DFT results

With PBEsol, we obtain for TaNb5C6 (R32) an average DOS within approximately ±0.4 eV of the Fermi level of 0.424 states/eV per atom.
Calculations on the (010) surface of ScIn3S6 (P21/m) (5.7 Å film) with r2SCAN yield an electron affinity χ of 5.06 eV.
Calculations on a Ge(Sn)^{0} center (next to 3 Ge and 1 Sn) in SnGe (Cm, #8) (36-site supercell) with LDA yield an average DOS within approximately ±0.4 eV of the Fermi level of 0.082 states/eV per atom.
With HSE06, we obtain for Sc2ZrAlC (P4/mmm) an average DOS within approximately ±0.4 eV of the Fermi level of 0.320 states/eV per atom.
Calculations on a Cu(Mn)^{0} center in CuMnSeTe (Cm, #8) (32-atom supercell, elemental reference states) with PBEsol yield a formation enthalpy of 0.25 eV.
Calculations on a (11-20) slab of Mn2Fe5Co (P-6m2, #187) (3.7-Å-thick slab) with PBEsol (remark: doubtful: the cells may differ in a second way, such as a distortion that only some of them made, so their differences needn't come from the stated change) yield an average DOS within approximately ±0.2 eV of the Fermi level of 1.196 states/eV per atom, a spin polarization near the Fermi level of -18.85 % and a highest spin magnetic moment among all atomic sites of 3.516 Bohr magnetons.
Calculations on a V(Se)^{0} center in Y8PtSe3S4 (R-3m, #166) (32-atom supercell, elemental reference states) with PBEsol yield a formation enthalpy of 3.91 eV.
Calculations on a (11-20) slab of BaLaPd2P2 (P-3m1, #164) (10.5-Å-thick slab) with r2SCAN+SOC (remark: doubtful: it includes the strain energy of another functional's geometry) yield a γ_surf of 1.14 J/m^2.
With r2SCAN, we obtain for Fe5Sb4 (Imm2, #44) an a-axis length of 4.164 angstrom, a b-axis lattice constant of 10.23 angstrom, a lattice parameter c of 7.344 angstrom, a ρ of 8.134 g/cc, an average nearest-neighbor distance of 2.566 angstrom and an average nearest-neighbor distance around Sb (CN = 7) of 2.719 angstrom.
With r2SCAN, we obtain for Mn3Fe6CoPt2 (Pmm2, #25) an average DOS within approximately ±0.4 eV of the Fermi level of 0.762 states/eV per atom, a spin polarization near the Fermi level of -50.02 % and a highest spin magnetic moment among all atomic sites of 3.432 Bohr magnetons.
Calculations on Sc4RhPd2Au (R-3m, #166) with HSEsol yield an average DOS within approximately ±0.4 eV of the Fermi level of 0.474 states/eV per atom.
With HSE06, we obtain for a (11-20) slab of K2Na2HgAs2 (R-3m, #166) (13.3-Å-thick slab) an average nearest-neighbor distance of 2.851 angstrom, a film thickness (nucleus to nucleus) of 11.35 angstrom and a minimum interatomic distance of 2.477 angstrom.